First-principles data

formula & symmetry & system & theory & remark & result \\
\hline
Mg-Bi compound Mg₃Bi₂ & - & thin film exposing the (0001) face, thickness ~14 Å, Sb replacing the outermost Bi atoms & GGA-PBEsol & - & ionization potential 5.31 eV \\
tetragonal Sr-Rh-Zn-Sn compound Sr₂Rh₄ZnSn₃ & P4̄m2 & neutral Zn on the Sn site (4-fold site), 30-site supercell, all Δμ = 0 relative to the elemental phases & LAK & doubtful: it includes the strain energy of another functional's geometry & formation energy 0.17 eV \\
CaRh2B2 & Fddd & (010) surface, 6.9 Å film & r²SCAN & - & mean density of states in a window of roughly ±0.2 eV centred on EF 0.371 states/eV per atom \\
(100) tetragonal Sn₃Ge₂Si surface & I4̄m2 & 8.6 Å thick hydrogen-passivated film & r2SCAN+D3(BJ) & - & ionization potential 4.61 eV \\
(100) tetragonal Fe-Co-Pd compound Fe₄Co₃Pd surface & I4/mmm & 3.8 Å thick film & r²SCAN & - & mean density of states in a window of roughly ±0.2 eV centred on EF 0.517 states/eV per atom; spin polarization P close to the Fermi level -47.73 %; largest atomic spin magnetic moment 3.226 μ_B \\
rhombohedral FeBiO₃ & - & substitutional Hf on the Bi site, 1 out of 6 & rMS-RPBEl & doubtful: it includes the strain energy of another functional's geometry & substitution energy -5.52 eV \\
triclinic Fe-Co-Ni-Pd compound Fe₄Co₆NiPd₅ & P1̄ & - & MACE-MPA-0 (machine-learned potential) & - & θD^el 373.4 K \\
(110) cubic Mg-Ir-In compound MgIr₂In surface & Fm3̄m & 8.9 Å thick film & HSE06 & doubtful & mean density of states in a window of roughly ±0.2 eV centred on EF 0.398 states/eV per atom \\
monoclinic ReMoS₃Te & Pm & atomically thin sheet, number of layers: 1 & r2SCAN+D3(BJ) & - & mean density of states in a window of roughly ±0.2 eV centred on EF 0.623 states/eV per atom \\
(100) orthorhombic SiSn surface & Pmna & 8.3 Å thick hydrogen-passivated film & HSEsol+SOC & - & theoretical bandgap 1.26 eV \\
tetragonal Nb-Al compound Nb₃Al₅ & P4/mmm & substitutional Fe on the Al site (next to 6 Al and 6 Nb), 1 out of 20 & MS-PBEl & - & mean density of states in a window of roughly ±0.4 eV centred on EF 0.426 states/eV per atom; spin polarization P close to the Fermi level -7.30 %; largest atomic spin magnetic moment 2.424 μ_B \\
MgMn2P2O8F2 & P1 & neutral Mn vacancy (site 2 of 2), 30-atom cell & LDA & - & total magnetization of the cell 9 μ_B; largest atomic spin magnetic moment 2.970 μ_B \\
trigonal lithium palladium bromide Li₂PdBr₆ & P3̄1m & atomically thin sheet, number of layers: 1 & vdW-DF2 & - & cleavage energy Ecl 0.20 J/m² \\
(010) orthorhombic Y-Zn-Ga compound Y₄ZnGa₃ surface & Imm2 & 10.7 Å thick film & MACE-MPA-0 (machine-learned potential) & - & surface formation energy 1.21 J/m² \\
cubic Ta-Rh-Cu-Ga compound TaRhCuGa & F4̄3m & - & rMS-RPBEl & doubtful: it includes the strain energy of another functional's geometry & heat of formation -0.36 eV per atom \\
Hf4NiSn & P4/mcc & - & SevenNet-0 (machine-learned potential) & - & lowest Γ-point phonon frequency excluding acoustic modes (imaginary reported as negative) 39.68 1/cm \\
(111) cubic calcium ruthenium hydride Ca₂RuH₆ surface & Fm3̄m & 8.2 Å thick film & HSE12s & - & ionization potential 4.88 eV \\
InAs & P42/mnm & neutral H interstitial, 32-atom cell, In-rich & r2SCAN+D3(BJ) & doubtful & formation energy 1.19 eV \\
trigonal barium scandium bismuth oxide Ba₃Sc₂BiO₉ & P3̄m1 & neutral Ba vacancy defect (site 2 of 2), 30-atom simulation cell & HSE06 & - & mean density of states in a window of roughly ±0.4 eV centred on EF 0.583 states/eV per atom \\
monoclinic Ca-Y-Ir-Ga compound CaYIr₂Ga & C2 & neutral Ir vacancy defect, 35-atom simulation cell & r2SCAN+SOC & - & mean density of states in a window of roughly ±0.4 eV centred on EF 0.502 states/eV per atom \\
Sc4Rh2PtGa & R-3m & neutral Ga vacancy, 32-atom cell & HSE06 & - & mean density of states in a window of roughly ±0.4 eV centred on EF 0.400 states/eV per atom \\
(110) orthorhombic strontium scandium copper telluride SrScCuTe₃ surface & Cmcm & 12.1 Å thick film & WC & - & CBM depth below vacuum 3.69 eV \\
hexagonal Nb-Mn-Rh compound Nb₂Mn₃Rh & P6₃/mmc & neutral Mn vacancy defect, 36-atom simulation cell & r²SCAN & - & mean density of states in a window of roughly ±0.4 eV centred on EF 1.057 states/eV per atom \\
cubic perovskite FeBaO₃ & - & substitutional Ta on the Ba site, 1 out of 8 & GGA-PBEsol & doubtful & substitution energy 0.34 eV \\
tetragonal Fe-Pt compound Fe₃Pt & I4/mmm & - & GGA-PBEsol & - & heat of formation -0.03 eV per atom \\
(100) tetragonal AlGa₄P₄As surface & I4̄m2 & 7.8 Å thick film & HSE06 & - & theoretical bandgap 1.81 eV \\
orthorhombic cesium rubidium thallium chloride Cs₃RbTl₂Cl₁₀ & Pmm2 & - & r²SCAN & - & heat of formation -1.61 eV per atom \\
(112̄0) rhombohedral Sr-Mg-Zn compound Sr₂MgZn surface & R3m & 7.1 Å thick film & SevenNet-0 (machine-learned potential) & - & surface formation energy 0.36 J/m² \\
tetragonal Sc-Ru-Co compound Sc₄Ru₃Co & I4/mmm & - & HSE03 & - & mean density of states in a window of roughly ±0.2 eV centred on EF 0.513 states/eV per atom \\
YLu7C3N & Cm & - & HSE06 & - & average volume per atom 20.6 A^3/atom \\
Zr4S2Se5Te & P3m1 & - & rVV10 & - & mean density of states in a window of roughly ±0.4 eV centred on EF 0.214 states/eV per atom \\
(110) monoclinic magnesium tantalum nitride Mg₂TaN₃ surface & C2/c & 9.9 Å thick film & r²SCAN & - & surface formation energy 1.61 J/m² \\